Calculated properties

With PET-MAD-S 1.6 (machine-learned potential), we obtain for hexagonal La2O3 in P-3m1 (+1.8% shear strain between [1-100] and [0001]) an average lattice thermal conductivity at 300 K of 2.992 W/m·K, an in-plane (⊥ c) lattice thermal conductivity at 300 K of 3.113 W/m·K, a κ_L along the c axis at 300 K of 2.750 W/m·K and an isotopically pure lattice thermal conductivity κ_pure at 300 K, averaged over x, y and z of 2.993 W/m·K.
Calculations on Al3PAsSb in C222 (-1% uniaxial strain along [010]) with PET-OMat-S (machine-learned potential) yield an average lattice thermal conductivity at 300 K of 21.09 W/m·K and an isotopically pure lattice thermal conductivity κ_pure at 300 K, averaged over x, y and z of 21.36 W/m·K.
Calculations on Sr2OTe in P4/nmm with PET-OMat-S (machine-learned potential) yield an average lattice thermal conductivity at 300 K of 2.860 W/m·K, an in-plane (⊥ c) lattice thermal conductivity at 300 K of 3.223 W/m·K, a κ_L along the c axis at 300 K of 2.135 W/m·K and an isotopically pure lattice thermal conductivity κ_pure at 300 K, averaged over x, y and z of 2.885 W/m·K.
With PBEsol, we obtain for Cd3BeS4 in P-43m an average lattice thermal conductivity at 300 K of 7.745 W/m·K and an isotopically pure lattice thermal conductivity κ_pure at 300 K, averaged over x, y and z of 8.015 W/m·K.